Computed values

Ca$_{4}$MgAl$_{3}$ (space group Pbcm, no. 57) | r²SCAN (remark: metallic, and in good metals electrons carry most of the heat) | B/G ratio 1.40 | longitudinal wave speed c$_{L}$ 6.02 km/s | v$_{t}$ 3.64 km/s | mean sound velocity v$_{m}$ 4.03 km/s | T$_{Debye}$ 398 K | minimum lattice thermal conductivity 0.82 W/(m K)
La$_{4}$Al$_{13}$ (space group C2/m, no. 12) | r²SCAN (remark: metallic, and in good metals electrons carry most of the heat) | B/G ratio 1.77 | longitudinal wave speed c$_{L}$ 5.40 km/s | v$_{t}$ 3.07 km/s | mean sound velocity v$_{m}$ 3.41 km/s | T$_{Debye}$ 361 K | minimum lattice thermal conductivity 0.81 W/(m K)
Ba$_{2}$AuScO$_{4}$ (space group P4/mmm, no. 123) | r²SCAN | B/G ratio 2.68 | longitudinal wave speed c$_{L}$ 4.63 km/s | v$_{t}$ 2.31 km/s | mean sound velocity v$_{m}$ 2.59 km/s | T$_{Debye}$ 296 K | minimum lattice thermal conductivity 0.76 W/(m K)
La$_{4}$YAg$_{5}$ (space group P4/mmm, no. 123) | r²SCAN (remark: metallic, and in good metals electrons carry most of the heat) | B/G ratio 2.97 | longitudinal wave speed c$_{L}$ 3.38 km/s | v$_{t}$ 1.63 km/s | mean sound velocity v$_{m}$ 1.83 km/s | T$_{Debye}$ 182 K | minimum lattice thermal conductivity 0.41 W/(m K)